Simulation summary

SrO (P21/c) | HSE06 | computed minimum direct band gap: 4.00 eV; vs measured: SrO (NaCl structure, Fm-3m): smallest direct gap 5.79 eV (2 K, at X)
HfTa2O7 (Pnna) | HSE06 | computed minimum direct band gap: 4.52 eV
MgZnTeSe (R3m) | HSE06 | computed minimum direct band gap: 2.25 eV | computed band-gap energy (incl. SOC): 1.94 eV | D_calc: 4.43 g/cm³ | E_compound − E_competing phases: 11 meV atom⁻¹
monoclinic Ca2S4Si (P21/m) | HSE06 | computed minimum direct band gap: 3.86 eV
tetragonal GaN2Nd (I-42d) | HSE06 (remark: 4f levels left out) | computed minimum direct band gap: 3.13 eV | computed band-gap energy (incl. SOC): 2.89 eV
CuAu-ordered In0.5Ga0.5Sb | HSE06 | computed minimum direct band gap: 0.40 eV | computed band-gap energy (incl. SOC): 0.14 eV; vs measured: In0.5Ga0.5Sb (alloy, F-43m): band gap 0.34 eV
tetragonal GeLi2PbS4 (I-42m) | HSE06 | computed minimum direct band gap: 3.09 eV | computed band-gap energy (incl. SOC): 2.14 eV; vs measured: band gap 2.41 eV (tetragonal)
orthorhombic C2N4Sn (Pbcn) | r2SCAN | computed minimum direct band gap: 2.97 eV
tetragonal Al2O7SrY2 (I4/mmm) | HSE06 | computed minimum direct band gap: 5.88 eV
4H-CSi | HSE06 | computed minimum direct band gap: 4.38 eV; vs measured: CSi (3C, F-43m): smallest direct gap 5.8 eV (X5v-X1c critical point transition, assigned with band calculation, reflectivity)
Cs3Li2GeAsP2 (P-1) | HSE06 | computed minimum direct band gap: 1.80 eV | computed band-gap energy (incl. SOC): 1.73 eV
trigonal LiSi4Te (P-3m1) | HSE06 | computed minimum direct band gap: 0.40 eV